Computed values

platinum (space group #225), Ta on Pt's site at the top of the slip by 1/6[11-2] on (111)
functional: r²SCAN
Bader charge of Ta (on the site nearest the fault plane): 1.92 e
distance from Ta to its nearest atom (on the site nearest the fault plane): 2.73 Å
Bader charge of Ta (far from the fault): 1.92 e
distance from Ta to its nearest atom (far from the fault): 2.746 Å
relaxation volume (far from the fault): 1.5 Å³

an extra Ta atom in amorphous NbN, relaxed from the largest voids, mean over sites
functional: r²SCAN
remark: a learned potential made the glass
Bader charge of Ta (at rest): 1.53 e
Bader volume of Ta (at rest): 13.1 Å³
magnetic moment of Ta (at rest): 0 μB
distance from Ta to its nearest atom (at rest): 2.05 Å

RhSi (space group Pnma), added Ta atom, having taken the site of one Rh, which it pushed off
functional: r²SCAN
Bader charge of Ta: 1.32 e
magnetic moment of Ta: 0 μB
relaxation volume: 26.3 Å³
shortest Ta-Rh distance: 2.46 Å
shortest Ta-Si distance: 2.53 Å

HfZrO4 (space group Pc), Ga on Hf's site next to Ta on Hf's site, polar orthorhombic phase, Hf and Zr in alternate (001) planes, charge -2, atom: Ta with 7 O at 1.90 to 2.17 Å, part of the defect
functional: r²SCAN
Bader charge of Ta (ground state): 2.88 e

bare cubic TaN(100), distorted, surface Ta atom (bonded to 5 N, and to Si of the adsorbate; 0.5 Å below the adsorbate-free surface's top heavy atom) beside intact adsorbed SiF4, coverage 0.65 per nm²
functional: r2SCAN on r2SCAN+rVV10 geometries
remark: the thin slab distorts; the surface is metastable, as it has a lower form; partly dissociated, with a bond stretched by over 18%
Bader charge of Ta (ground state): 1.76 e
Bader charge of Ta (with the core hole, counting its charge): 1.23 e

pristine tantalum (110) substrate, surface Ta atom (bonded to H and 10 Ta, and to C and Pt of the adsorbate; level with the adsorbate-free surface's top heavy atom) beside reacted Pt(MeCp)Me3 (split into C8H13Pt (on Ta) and CH3 (on Ta)), adsorption density 0.81 nm⁻²
functional: r2SCAN on r2SCAN+rVV10 geometries
remark: other products may be lower
Bader charge of Ta (ground state): 0.28 e
Bader charge of Ta (with the core hole, counting its charge): -0.47 e

clean Ge(100)-p(2×2) surface with asymmetric dimers, Ta atom (in C8H24N4Ta; bonded to 4 N, and to Ge of the surface) of the adsorbed product of the step Ta(NMe2)5 → Ta(NMe2)4* + NMe2*, adsorption density 0.78 nm⁻²
functional: r2SCAN on r2SCAN+rVV10 geometries
remark: the product may have lower forms; less sure, as electrons probably drifted into a level that the hole pulls down
Bader charge of Ta (with the core hole, counting its charge): 1.90 e
adsorbate's gain of Bader electrons with the core hole (which overstates the charge transfer): 0.66

Ta atom inserted into amorphous W$_{50}$Si$_{20}$N$_{30}$, seeded in the largest open-volume sites and relaxed, site-averaged
functional: r²SCAN
remark: a learned potential made the glass
Bader charge of Ta (at the easiest hop's saddle): 1.41 e
Bader volume of Ta (at the easiest hop's saddle): 12.9 Å³
magnetic moment of Ta (at the easiest hop's saddle): 0 μB
distance from Ta to its nearest atom (at the easiest hop's saddle): 2.07 Å

TiN(001)/a-Ta$_{2}$O$_{5}$/TiN(001) stack, Ta atom (bonded to 6 O at 1.80 to 2.33 Å; 4.0 Å into the amorphous Ta2O5 from the electrode's outer plane) in a stack
functional: r²SCAN
remark: one small model of the interface
Bader charge of Ta (ground state): 2.95 e

Ru$_{2}$Al$_{3}$ (space group #139), Ta on the Ru site (TaRu)
functional: r²SCAN
Bader charge of Ta: 0.35 e
magnetic moment of Ta: 0 μB
relaxation volume: 8.3 Å³
shortest Ta-Ru distance: 2.51 Å
shortest Ta-Al distance: 2.73 Å